DFT results

Calculations on a-Al-Si-O-N (cation ratio Al:Si = 63:37, N/(N+O) = 0.11) with r2SCAN+rVV10 (remark: a learned potential made the glass; this method failed its lab check; its conductivities tend to be low) yield a Allen-Feldman thermal conductivity (600 K) of 1.54 W/(m K).
With r2SCAN+rVV10, we obtain for a-SnSiInOx (Sn:Si:In = 65:25:10) (remark: a learned potential made the glass; this method failed its lab check; its conductivities tend to be low) a Allen-Feldman thermal conductivity (600 K) of 0.789 W/(m K).
With r2SCAN+rVV10, we obtain for amorphous aluminum tungsten oxide (W/(Al+W) = 0.15) (remark: a learned potential made the glass; this method failed its lab check; its conductivities tend to be low) a Allen-Feldman thermal conductivity (600 K) of 1.33 W/(m K).
Calculations on a-HfSrOx (Hf:Sr = 53:47) with r2SCAN+rVV10 (remark: a learned potential made the glass; this method failed its lab check; its conductivities tend to be low) yield a Allen-Feldman thermal conductivity (600 K) of 0.743 W/(m K).
Calculations on a-Si₀.₂₈₉C₀.₃₇₃N₀.₃₃₇:H (17 at.% H, density 2.138 g/cm³) with r2SCAN+rVV10 (remark: a learned potential made the glass; this method failed its lab check; its conductivities tend to be low) yield a Allen-Feldman thermal conductivity (600 K) of 1.08 W/(m K).
Calculations on a-In–Sn–S (11 at.% In, 7 at.% Sn and 82 at.% S) with r2SCAN+rVV10 (remark: a learned potential made the glass; this method failed its lab check; its conductivities tend to be low) yield a Allen-Feldman thermal conductivity (100 K) of 0.161 W/(m K), a Allen-Feldman thermal conductivity (150 K) of 0.179 W/(m K), a Allen-Feldman thermal conductivity (200 K) of 0.187 W/(m K), a Allen-Feldman thermal conductivity (250 K) of 0.191 W/(m K), a Allen-Feldman thermal conductivity (400 K) of 0.196 W/(m K) and a Allen-Feldman thermal conductivity (500 K) of 0.198 W/(m K).
Calculations on a-SiBC (atomic ratio Si:B:C = 19:17:64, density 2.982 g/cm³) with r2SCAN+rVV10 (remark: a learned potential made the glass; this method failed its lab check; its conductivities tend to be low) yield a Allen-Feldman thermal conductivity (600 K) of 1.96 W/(m K).
Calculations on a-Si-Al-Y-O-N (cation ratio Si:Al:Y = 54:24:22, N/(N+O) = 0.05) with r2SCAN+rVV10 (remark: a learned potential made the glass; this method failed its lab check; its conductivities tend to be low) yield a Allen-Feldman thermal conductivity (600 K) of 0.994 W/(m K).
With r2SCAN+rVV10, we obtain for a-Al-Hf-O-N (cation ratio Al:Hf = 57:43, N/(N+O) = 0.5) (remark: a learned potential made the glass; this method failed its lab check; its conductivities tend to be low) a Allen-Feldman thermal conductivity (100 K) of 0.341 W/(m K), a Allen-Feldman thermal conductivity (150 K) of 0.507 W/(m K), a Allen-Feldman thermal conductivity (200 K) of 0.642 W/(m K), a Allen-Feldman thermal conductivity (250 K) of 0.746 W/(m K), a Allen-Feldman thermal conductivity (400 K) of 0.926 W/(m K) and a Allen-Feldman thermal conductivity (500 K) of 0.986 W/(m K).
With r2SCAN+rVV10, we obtain for amorphous Si82Al18 oxynitride with 73% N (remark: a learned potential made the glass; this method failed its lab check; its conductivities tend to be low) a Allen-Feldman thermal conductivity (100 K) of 0.480 W/(m K), a Allen-Feldman thermal conductivity (150 K) of 0.774 W/(m K), a Allen-Feldman thermal conductivity (200 K) of 1.00 W/(m K), a Allen-Feldman thermal conductivity (250 K) of 1.17 W/(m K), a Allen-Feldman thermal conductivity (400 K) of 1.48 W/(m K) and a Allen-Feldman thermal conductivity (500 K) of 1.58 W/(m K).
Calculations on amorphous aluminum zirconium oxide (Zr/(Al+Zr) = 0.2) with r2SCAN+rVV10 (remark: a learned potential made the glass; this method failed its lab check; its conductivities tend to be low) yield a Allen-Feldman thermal conductivity (600 K) of 1.63 W/(m K).
Calculations on a-Si-Al-O-N (cation ratio Si:Al = 85:15, N/(N+O) = 0.52) with r2SCAN+rVV10 (remark: a learned potential made the glass; this method failed its lab check; its conductivities tend to be low) yield a Allen-Feldman thermal conductivity (600 K) of 1.56 W/(m K).
Calculations on a-TiNbSiOx (Ti:Nb:Si = 43:29:28) with r2SCAN+rVV10 (remark: a learned potential made the glass; this method failed its lab check; its conductivities tend to be low) yield a Allen-Feldman thermal conductivity (600 K) of 1.06 W/(m K).
Calculations on a-AlGeOx (Al:Ge = 50:50) with r2SCAN+rVV10 (remark: a learned potential made the glass; this method failed its lab check; its conductivities tend to be low) yield a Allen-Feldman thermal conductivity (100 K) of 0.431 W/(m K), a Allen-Feldman thermal conductivity (150 K) of 0.609 W/(m K), a Allen-Feldman thermal conductivity (200 K) of 0.735 W/(m K), a Allen-Feldman thermal conductivity (250 K) of 0.826 W/(m K), a Allen-Feldman thermal conductivity (400 K) of 0.978 W/(m K) and a Allen-Feldman thermal conductivity (500 K) of 1.03 W/(m K).
Calculations on a-HfTaOx (Hf:Ta = 62:38) with r2SCAN+rVV10 (remark: a learned potential made the glass; this method failed its lab check; its conductivities tend to be low) yield a Allen-Feldman thermal conductivity (100 K) of 0.395 W/(m K), a Allen-Feldman thermal conductivity (150 K) of 0.542 W/(m K), a Allen-Feldman thermal conductivity (200 K) of 0.656 W/(m K), a Allen-Feldman thermal conductivity (250 K) of 0.742 W/(m K), a Allen-Feldman thermal conductivity (400 K) of 0.887 W/(m K) and a Allen-Feldman thermal conductivity (500 K) of 0.934 W/(m K).
With r2SCAN+rVV10, we obtain for a-AlNbMgHfOx (Al:Nb:Mg:Hf = 38:30:18:14) (remark: a learned potential made the glass; this method failed its lab check; its conductivities tend to be low) a Allen-Feldman thermal conductivity (100 K) of 0.416 W/(m K), a Allen-Feldman thermal conductivity (150 K) of 0.603 W/(m K), a Allen-Feldman thermal conductivity (200 K) of 0.742 W/(m K), a Allen-Feldman thermal conductivity (250 K) of 0.845 W/(m K), a Allen-Feldman thermal conductivity (400 K) of 1.02 W/(m K) and a Allen-Feldman thermal conductivity (500 K) of 1.07 W/(m K).
With r2SCAN+rVV10, we obtain for amorphous titanium lanthanum oxide (La/(Ti+La) = 0.08) (remark: a learned potential made the glass; this method failed its lab check; its conductivities tend to be low) a Allen-Feldman thermal conductivity (100 K) of 0.511 W/(m K), a Allen-Feldman thermal conductivity (150 K) of 0.751 W/(m K), a Allen-Feldman thermal conductivity (200 K) of 0.926 W/(m K), a Allen-Feldman thermal conductivity (250 K) of 1.05 W/(m K), a Allen-Feldman thermal conductivity (400 K) of 1.25 W/(m K) and a Allen-Feldman thermal conductivity (500 K) of 1.32 W/(m K).
Calculations on a-Al-Mg-Ca-O-N (cation ratio Al:Mg:Ca = 61:23:16, N/(N+O) = 0.47) with r2SCAN+rVV10 (remark: a learned potential made the glass; this method failed its lab check; its conductivities tend to be low) yield a Allen-Feldman thermal conductivity (100 K) of 0.537 W/(m K), a Allen-Feldman thermal conductivity (150 K) of 0.829 W/(m K), a Allen-Feldman thermal conductivity (200 K) of 1.04 W/(m K), a Allen-Feldman thermal conductivity (250 K) of 1.19 W/(m K), a Allen-Feldman thermal conductivity (400 K) of 1.43 W/(m K) and a Allen-Feldman thermal conductivity (500 K) of 1.51 W/(m K).
Calculations on a-AlNbHfOx (Al:Nb:Hf = 44:29:27) with r2SCAN+rVV10 (remark: a learned potential made the glass; this method failed its lab check; its conductivities tend to be low) yield a Allen-Feldman thermal conductivity (600 K) of 1.07 W/(m K).
With r2SCAN+rVV10, we obtain for a-Ge–Te–Se (26 at.% Ge, 5 at.% Te and 69 at.% Se) (remark: a learned potential made the glass; this method failed its lab check; its conductivities tend to be low) a Allen-Feldman thermal conductivity (100 K) of 0.119 W/(m K), a Allen-Feldman thermal conductivity (150 K) of 0.128 W/(m K), a Allen-Feldman thermal conductivity (200 K) of 0.132 W/(m K), a Allen-Feldman thermal conductivity (250 K) of 0.134 W/(m K), a Allen-Feldman thermal conductivity (400 K) of 0.136 W/(m K) and a Allen-Feldman thermal conductivity (500 K) of 0.137 W/(m K).
With r2SCAN+rVV10, we obtain for a-Ge–Si–Se (14 at.% Ge, 23 at.% Si and 63 at.% Se) (remark: a learned potential made the glass; this method failed its lab check; its conductivities tend to be low) a Allen-Feldman thermal conductivity (100 K) of 0.133 W/(m K), a Allen-Feldman thermal conductivity (150 K) of 0.144 W/(m K), a Allen-Feldman thermal conductivity (200 K) of 0.150 W/(m K), a Allen-Feldman thermal conductivity (250 K) of 0.154 W/(m K), a Allen-Feldman thermal conductivity (400 K) of 0.159 W/(m K) and a Allen-Feldman thermal conductivity (500 K) of 0.161 W/(m K).
Calculations on amorphous Ge18Se70Te12 with r2SCAN+rVV10 (remark: a learned potential made the glass; this method failed its lab check; its conductivities tend to be low) yield a Allen-Feldman thermal conductivity (100 K) of 0.115 W/(m K), a Allen-Feldman thermal conductivity (150 K) of 0.121 W/(m K), a Allen-Feldman thermal conductivity (200 K) of 0.124 W/(m K), a Allen-Feldman thermal conductivity (250 K) of 0.125 W/(m K), a Allen-Feldman thermal conductivity (400 K) of 0.127 W/(m K) and a Allen-Feldman thermal conductivity (500 K) of 0.127 W/(m K).
With r2SCAN+rVV10, we obtain for a-SnWAlOx (Sn:W:Al = 64:20:16) (remark: a learned potential made the glass; this method failed its lab check; its conductivities tend to be low) a Allen-Feldman thermal conductivity (100 K) of 0.372 W/(m K), a Allen-Feldman thermal conductivity (150 K) of 0.493 W/(m K), a Allen-Feldman thermal conductivity (200 K) of 0.578 W/(m K), a Allen-Feldman thermal conductivity (250 K) of 0.639 W/(m K), a Allen-Feldman thermal conductivity (400 K) of 0.740 W/(m K) and a Allen-Feldman thermal conductivity (500 K) of 0.773 W/(m K).
Calculations on amorphous Si36Ge24Te40 with r2SCAN+rVV10 (remark: a learned potential made the glass; this method failed its lab check; its conductivities tend to be low) yield a Allen-Feldman thermal conductivity (100 K) of 0.142 W/(m K), a Allen-Feldman thermal conductivity (150 K) of 0.153 W/(m K), a Allen-Feldman thermal conductivity (200 K) of 0.159 W/(m K), a Allen-Feldman thermal conductivity (250 K) of 0.161 W/(m K), a Allen-Feldman thermal conductivity (400 K) of 0.165 W/(m K) and a Allen-Feldman thermal conductivity (500 K) of 0.166 W/(m K).
Calculations on a-Sn-Ga-In-O (cation ratio Sn:Ga:In = 52:28:20) with r2SCAN+rVV10 (remark: a learned potential made the glass; this method failed its lab check; its conductivities tend to be low) yield a Allen-Feldman thermal conductivity (600 K) of 0.963 W/(m K).
With r2SCAN+rVV10, we obtain for a-Si₃N₂H₅ (density 1.970 g/cm³) (remark: a learned potential made the glass; this method failed its lab check; its conductivities tend to be low) a Allen-Feldman thermal conductivity (600 K) of 0.757 W/(m K).
Calculations on a-Si-Al-O-N (cation ratio Si:Al = 63:37, N/(N+O) = 0.37) with r2SCAN+rVV10 (remark: a learned potential made the glass; this method failed its lab check; its conductivities tend to be low) yield a Allen-Feldman thermal conductivity (600 K) of 1.53 W/(m K).
Calculations on a-Al-Si-O-N (cation ratio Al:Si = 65:35, N/(N+O) = 0.5) with r2SCAN+rVV10 (remark: a learned potential made the glass; this method failed its lab check; its conductivities tend to be low) yield a Allen-Feldman thermal conductivity (600 K) of 1.72 W/(m K).
Calculations on amorphous silicon lanthanum oxide (La/(Si+La) = 0.05) with r2SCAN+rVV10 (remark: a learned potential made the glass; the cells have voids; this method failed its lab check; its conductivities tend to be low) yield a Allen-Feldman thermal conductivity (600 K) of 1.04 W/(m K).
Calculations on a-Ge–Se (46 at.% Ge and 54 at.% Se) with r2SCAN+rVV10 (remark: a learned potential made the glass; this method failed its lab check; its conductivities tend to be low) yield a Allen-Feldman thermal conductivity (100 K) of 0.172 W/(m K), a Allen-Feldman thermal conductivity (150 K) of 0.185 W/(m K), a Allen-Feldman thermal conductivity (200 K) of 0.190 W/(m K), a Allen-Feldman thermal conductivity (250 K) of 0.193 W/(m K), a Allen-Feldman thermal conductivity (400 K) of 0.196 W/(m K) and a Allen-Feldman thermal conductivity (500 K) of 0.197 W/(m K).
With r2SCAN+rVV10, we obtain for a-SiN (atomic ratio Si:N = 56:44, density 2.608 g/cm³) (remark: a learned potential made the glass; this method failed its lab check; its conductivities tend to be low) a Allen-Feldman thermal conductivity (600 K) of 1.20 W/(m K).
Calculations on amorphous aluminum tantalum zirconium oxide (Ta/(Al+Ta+Zr) = 0.14, Zr/(Al+Ta+Zr) = 0.08) with r2SCAN+rVV10 (remark: a learned potential made the glass; this method failed its lab check; its conductivities tend to be low) yield a Allen-Feldman thermal conductivity (600 K) of 1.43 W/(m K).